{"compound": "TiNi2Al5", "space_group": "I4/mmm", "system": "neutral Al vacancy (13-fold site), 32-atom cell", "method": "r2SCAN", "mean radial shift ⟨Δr⟩ of the defect's first neighbours (negative if inward) [Å]": -0.019, "maximum host-atom displacement [Å]": 0.059}
{"compound": "CaSc2In9", "space_group": "P4/mmm", "system": "neutral In vacancy (site 2 of 4), 24-atom cell", "method": "r2SCAN", "mean radial shift ⟨Δr⟩ of the defect's first neighbours (negative if inward) [Å]": -0.049, "maximum host-atom displacement [Å]": 0.209}
{"compound": "Bi₄BaO₆Br₂", "space_group": "I4/mmm", "system": "neutral vacancy on the bismuth sublattice (site 2 of 2), periodic cell with 26 atoms", "method": "r²SCAN+D3(BJ)", "mean radial shift ⟨Δr⟩ of the defect's first neighbours (negative if inward) [Å]": 0.451, "maximum host-atom displacement [Å]": 0.639}
{"compound": "Ag₇Cr", "space_group": "Fm3̄m", "system": "neutral silver antisite on the chromium site, periodic cell with 32 atoms", "method": "r2SCAN", "mean radial shift ⟨Δr⟩ of the defect's first neighbours (negative if inward) [Å]": 0.007, "maximum host-atom displacement [Å]": 0.007}
{"compound": "Sn₃In₅", "space_group": "P4/mmm", "system": "neutral vacancy on the indium sublattice (site 3 of 3), periodic cell with 32 atoms", "method": "r2SCAN", "mean radial shift ⟨Δr⟩ of the defect's first neighbours (negative if inward) [Å]": -0.117, "maximum host-atom displacement [Å]": 0.380}
{"compound": "Ga₆Co₅", "space_group": "C2/m", "system": "neutral vacancy on the gallium sublattice (12-fold site), periodic cell with 33 atoms", "method": "PBEsol", "mean radial shift ⟨Δr⟩ of the defect's first neighbours (negative if inward) [Å]": -0.031, "maximum host-atom displacement [Å]": 0.154}
{"compound": "MoW₂TaSe₈", "space_group": "P6̄m2", "system": "neutral molybdenum antisite on the selenium site (site 2 of 4), periodic cell with 36 atoms", "method": "r²SCAN+rVV10", "mean radial shift ⟨Δr⟩ of the defect's first neighbours (negative if inward) [Å]": -0.180, "maximum host-atom displacement [Å]": 0.180}
{"compound": "Mg6YAg4", "space_group": "P-6m2", "system": "neutral Ag vacancy (9-fold site), 33-atom cell", "method": "r2SCAN", "mean radial shift ⟨Δr⟩ of the defect's first neighbours (negative if inward) [Å]": -0.080, "maximum host-atom displacement [Å]": 0.177}
{"compound": "SnHfCd₄O₈", "space_group": "P2/m", "system": "neutral vacancy on the cadmium sublattice (site 2 of 2), periodic cell with 28 atoms", "method": "r2SCAN", "mean radial shift ⟨Δr⟩ of the defect's first neighbours (negative if inward) [Å]": 0.133, "maximum host-atom displacement [Å]": 0.797}
{"compound": "La2PtAl3", "space_group": "R-3m", "system": "neutral Pt vacancy, 24-atom cell", "method": "r2SCAN", "mean radial shift ⟨Δr⟩ of the defect's first neighbours (negative if inward) [Å]": 0.133, "maximum host-atom displacement [Å]": 0.144}
{"compound": "Sn₃CaBa₄O₁₂", "space_group": "Im3̄m", "system": "neutral vacancy on the oxygen sublattice (next to 2 Sn), periodic cell with 40 atoms", "method": "PBEsol", "mean radial shift ⟨Δr⟩ of the defect's first neighbours (negative if inward) [Å]": 0.107, "maximum host-atom displacement [Å]": 0.415}
{"compound": "Bi₃Mg₄K", "space_group": "P4/mmm", "system": "neutral vacancy on the bismuth sublattice (4-fold site), periodic cell with 32 atoms", "method": "r2SCAN", "mean radial shift ⟨Δr⟩ of the defect's first neighbours (negative if inward) [Å]": -0.145, "maximum host-atom displacement [Å]": 0.146}
{"compound": "ordered Cd₀.₄Hg₀.₆S₀.₂Te₀.₈", "space_group": "Cm", "system": "neutral vacancy on the tellurium sublattice (site 4 of 4), periodic cell with 30 atoms", "method": "r2SCAN", "mean radial shift ⟨Δr⟩ of the defect's first neighbours (negative if inward) [Å]": -0.229, "maximum host-atom displacement [Å]": 2.802}
{"compound": "Mo₇TaN₈", "space_group": "Cm", "system": "neutral vacancy on the molybdenum sublattice (site 4 of 5), periodic cell with 32 atoms", "method": "PBEsol", "mean radial shift ⟨Δr⟩ of the defect's first neighbours (negative if inward) [Å]": 0.004, "maximum host-atom displacement [Å]": 0.113}
{"compound": "ZnHg₆Se₃Te₄", "space_group": "Cm", "system": "neutral vacancy on the tellurium sublattice (site 1 of 4), periodic cell with 42 atoms", "method": "PBEsol", "mean radial shift ⟨Δr⟩ of the defect's first neighbours (negative if inward) [Å]": -0.521, "maximum host-atom displacement [Å]": 0.812}
{"compound": "ordered Hf₀.₅Zr₁.₅AlC", "space_group": "P3m1", "system": "neutral vacancy on the aluminum sublattice (next to 6 Al and 6 Zr), periodic cell with 32 atoms", "method": "r2SCAN", "mean radial shift ⟨Δr⟩ of the defect's first neighbours (negative if inward) [Å]": -0.001, "maximum host-atom displacement [Å]": 0.120}
{"compound": "Cd3HgZn2Se6", "space_group": "Cm", "system": "neutral Cd vacancy (site 2 of 3), 36-atom cell", "method": "r2SCAN", "mean radial shift ⟨Δr⟩ of the defect's first neighbours (negative if inward) [Å]": -0.211, "maximum host-atom displacement [Å]": 0.364}
{"compound": "CaLa2Bi9", "space_group": "P4/mmm", "system": "neutral La vacancy, 24-atom cell", "method": "r2SCAN", "mean radial shift ⟨Δr⟩ of the defect's first neighbours (negative if inward) [Å]": -0.084, "maximum host-atom displacement [Å]": 0.129}
{"compound": "HfLa₂O₅", "space_group": "Cmcm", "system": "neutral lanthanum antisite on the hafnium site, periodic cell with 48 atoms", "method": "r2SCAN", "mean radial shift ⟨Δr⟩ of the defect's first neighbours (negative if inward) [Å]": 0.242, "maximum host-atom displacement [Å]": 0.295}
{"compound": "ordered Hf₀.₅Zr₀.₅Se₁.₅Te₀.₅", "space_group": "P3̄m1", "system": "neutral vacancy on the zirconium sublattice, periodic cell with 36 atoms", "method": "r²SCAN+D3(BJ)", "mean radial shift ⟨Δr⟩ of the defect's first neighbours (negative if inward) [Å]": 0.338, "maximum host-atom displacement [Å]": 0.835}
{"compound": "Ti2Pd2GaBi", "space_group": "I-42d", "system": "neutral Pd-on-Bi antisite, 24-atom cell", "method": "r2SCAN", "mean radial shift ⟨Δr⟩ of the defect's first neighbours (negative if inward) [Å]": -0.014, "maximum host-atom displacement [Å]": 0.080}
{"compound": "FeZnSn2O6", "space_group": "R3", "system": "neutral Fe vacancy, 40-atom cell", "method": "r2SCAN", "mean radial shift ⟨Δr⟩ of the defect's first neighbours (negative if inward) [Å]": 0.116, "maximum host-atom displacement [Å]": 0.251}
{"compound": "Cr₇Se₈", "space_group": "C2/m", "system": "neutral vacancy on the selenium sublattice (site 2 of 3), periodic cell with 30 atoms", "method": "PBEsol", "mean radial shift ⟨Δr⟩ of the defect's first neighbours (negative if inward) [Å]": -0.316, "maximum host-atom displacement [Å]": 1.018}
{"compound": "Ag₃RbSe₂", "space_group": "C2/m", "system": "neutral silver antisite on the selenium site (site 1 of 2), periodic cell with 36 atoms", "method": "r2SCAN", "mean radial shift ⟨Δr⟩ of the defect's first neighbours (negative if inward) [Å]": 0.153, "maximum host-atom displacement [Å]": 0.671}